Calculated properties

trigonal W-Mo compound WMo5 (space group P-3m1, no. 164) by DFT-PBEsol → mean density of states in a window of roughly ±0.2 eV centred on E_F 0.597 states/eV per atom, directionally averaged bare plasma frequency 8.386 eV, bare in-plane plasma frequency ω_p,ab 8.382 eV, unscreened plasma frequency along c 8.393 eV, ⟨ρλ⟩ (orientational average) 6.313 10⁻¹⁶ Ω m², ab-plane ρ × λ 6.338 10⁻¹⁶ Ω m²
orthorhombic indium aluminum nitride InAl2N3 (space group Imm2, no. 44), -0.5% (010) biaxial strain by HSEsol → theoretical E_g (direct) 2.965 eV